Simulation summary

4H-SiC, Sc at the Si position adjacent to interstitial H, 4H polytype, charge -2, on the Si site with 4 C at 1.88 to 1.89 Å, atom: Si with 4 C at 1.83 to 1.93 Å, 1.8 Å from the defect by DFT (r2SCAN) -> Bader charge of Si (ground state) 2.75 e, change in the Bader charge of Si (from the perfect crystal) 0.01 e